First-principles data

Ga2Al2Sb3As (11-20) surface [R3m, no. 160], 10.8 Å thin film by PBE -> γ_surf 0.47 J m⁻²
KNa3In2Al2 [P-4m2, no. 115], Pb substituting for In (site 2 of 2), 1 of 8 replaced by PBE+D3 -> near-Fermi-level density of states (DOS, window half-width ≈ 0.4 eV) 0.243 states/eV per atom
KI [Fm-3m], (001) surface, 10.5 Å film by HSE06@PBE -> theoretical VBM–CBM gap 4.94 eV; vs lab value: bulk KI (B1 (NaCl-type), Fm-3m): band gap = 6.2 eV
hafnium titanate (HfTiO4) [P21/m, no. 11], (010) surface, 7.7 Å thin film by optB88-vdW -> ionization potential 7.70 eV
ScGaF6 [R-3, no. 148] by PET-MAD-S 1.6 (machine-learned potential) -> cell volume per atom 13.3 A^3/atom
Y9Sc2InN12 [C2/m, no. 12] by PBE -> average distance from Sc to its 6 nearest neighbors 2.340 angstrom, average distance from In to its 6 nearest neighbors 2.434 angstrom
ZrPtS2Se2 [Pm, no. 6], isolated sheet, 1 monolayer by r2SCAN+D3(BJ) -> energy of cleavage 0.38 J m⁻²
Al3In (100) surface [I4/mmm, no. 139], 4.2 Å thin film by r2SCAN -> theoretical VBM–CBM gap 0.00 eV